alpha-tungsten monoboride (I4₁/amd), (100) face, slab: large | RPBE | adsorption energy of H by RPBE: -0.77 eV
Hf4GaN2 (Cmcm), (130) surface | RPBE | adsorption energy of H by RPBE: -1.15 eV | adsorption energy of OH by RPBE: -1.937 eV | adsorption energy of H less that of OH by RPBE: 0.79 eV
Co5Si3 (P63/mcm), (0001) surface | RPBE | adsorption energy of H by RPBE: -0.493 eV | adsorption energy of CO by RPBE: -2.15 eV | adsorption energy of H less that of CO by RPBE: 1.66 eV
Ga₃SbTe₃ (Cm), (010) face | RPBE (remark: relaxed again to a volume 12% larger than its try's) | adsorption energy of H by RPBE: 0.60 eV
ordered SrIn₀.₅Al₁.₅ (Cm), (001) face | RPBE | adsorption energy of H by RPBE: -0.38 eV
SrSc₂Pt₃ (Pnma), (102) face | RPBE | adsorption energy of H by RPBE: -0.53 eV
YZrSb (I4/mmm), (001) surface | RPBE | adsorption energy of H by RPBE: -0.28 eV | adsorption energy of S by RPBE: -1.85 eV | adsorption energy of H less that of S by RPBE: 1.58 eV
ZrCuGe (Pnma), (210) face | RPBE | adsorption energy of H by RPBE: -0.45 eV